First-principles data

Calculations on Sn2SrAs2 (R-3m, no. 166) (+1.6% (0001) biaxial strain) with PBEsol (remark: without LO-TO splitting) yield a maximum zone-center phonon frequency (no LO-TO splitting) of 180 cm^-1.

With PBEsol, we obtain for Ge2N2O (Cc, no. 9) (+1% axial strain along [010] at fixed cross-section) a m_e* of 0.31 m_0.

Calculations on InAg (P4/mmm, no. 123) (+0.5% (100) biaxial strain) with PBEsol yield an atomic volume of 19.8 Å3/atom.

With MACE-MPA-0 (machine-learned potential), we obtain for CrMgO2 (P4/mmm, no. 123) (remark: not the ground state; without LO-TO splitting) a maximum zone-center phonon frequency (no LO-TO splitting) of 713 cm^-1.

With revPBE, we obtain for NiPdPtFe (Cmmm, no. 65) a net magnetic moment μ of 1.07 μB/atom.

Calculations on Nb2CSi (Pmmn, no. 59) with r²SCAN yield a longest C bond length in the first coordination shell of 2.403 angstrom.

With PBEsol, we obtain for Cu4OCl2 (I4/mmm, no. 139) (under 3 GPa pressure) a (V − V_0)/V_0 of -4.112 %.

Calculations on CsZnF3 (cesium zinc trifluoride) (Pm-3m, no. 221) with LDA+U yield a theoretical energy band gap of 4.22 eV.

Calculations on zinc-blende gallium(III) arsenide (+1.5% (110) biaxial strain) with GFN1-xTB (tight binding) yield a min. optical phonon freq. at Γ (imag. as negative) of 200.4 cm^-1.

With r²SCAN, we obtain for Ca6BiSiN2 (Fm-3m) an atomic volume of 22.6 Å3/atom.

With PBE, we obtain for InZnY (Imma, no. 74) a theoretical density of 6.606 g cm⁻³, an average nearest-neighbour interatomic distance of 2.998 angstrom, an a of 5.603 angstrom, a cell parameter along the b axis of 5.975 angstrom, a unit cell dimension c of 8.082 angstrom and an average nearest-neighbor distance at the 12-coordinate In site of 3.132 angstrom.

Calculations on FeLaCa2O6 (R-3, no. 148) (-2.4% (0001) biaxial strain) with PET-OMat-S (machine-learned potential) yield a strain-induced change in total energy of 13.17 meV/atom and a mean in-plane normal stress in the tension-positive convention of -6.589 GPa.